{"formula": "hexagonal lanthanum(III) oxide", "sg": "P-3m1, #164", "case": "cobalt-on-lanthanum substitution (Co_La), charge 0, spin 2, about Cs symmetry, nucleus: Co with 4 O at 1.83 to 1.95 Å, part of the defect and with the most spin", "xc": "HSE", "remark": "transition-metal guests' couplings missed their lab check; the orbital term is left out, and may be large", "isotropic hyperfine coupling constant of ⁵⁹Co [MHz]": -120, "axial hyperfine interaction constant b for Co-59 (A∥ = a + 2b) [MHz]": 45.7}
{"formula": "argutite (germanium oxide)", "case": "cobalt-on-germanium substitution (Co_Ge), charge 0, spin 1/2, about D2h symmetry, nucleus: Co with 6 O at 1.87 Å, part of the defect and with the most spin", "xc": "HSE", "remark": "transition-metal guests' couplings missed their lab check; the orbital term is left out, and may be large", "isotropic hyperfine coupling constant of ⁵⁹Co [MHz]": -116, "axial hyperfine interaction constant b for Co-59 (A∥ = a + 2b) [MHz]": -149}
{"formula": "rutile stannic oxide", "case": "cobalt-on-tin substitution (Co_Sn), charge 0, spin 1/2, about D2h symmetry, nucleus: Co with 6 O at 1.91 to 1.93 Å, part of the defect and with the most spin", "xc": "PBEsol on HSE06 geometries", "remark": "transition-metal guests' couplings missed their lab check; the orbital term is left out, and may be large", "isotropic hyperfine coupling constant of ⁵⁹Co [MHz]": -113, "axial hyperfine interaction constant b for Co-59 (A∥ = a + 2b) [MHz]": -135}